{"formula": "Nb4TeS", "sg": "Imma", "xc": "rev-vdW-DF2", "calculated bandgap energy [eV]": 0.00}
{"formula": "BaMg₂P₂O₈", "sg": "P3̄", "xc": "mBEEF", "effective mass of electrons [m0]": 0.57}